Computed values

Within RPBE//r²SCAN+rVV10, the etch step (*O)SiF3 + HF(g) + MeOH(g) → *OH + CH3OH(g) + SiF4(g) (HF breaking the last Si-O back bond, with MeOH as the proton's relay; once the site has reacted with 2 HF) on amorphous SiO2 with 4.1 OH per nm² (at the Si that starts bonded to F at 1.56, F at 1.57, F at 1.57 and O at 1.60 Å, whose 1.60 Å bond breaks, 1.45 nm² cell) (remark: r2SCAN+rVV10 missed its lab check on barriers; a better way to the gas may need less; a higher saddle may lie on the way; a lower path may exist; one patch of a glass that a learned potential made; one site of one small amorphous model; the saddle covers only a later part of the step; the surface is metastable, as it has a lower form) is found to have an overall E_a (max. rise from any state to a later one, incl. desorption) of 0.82 eV.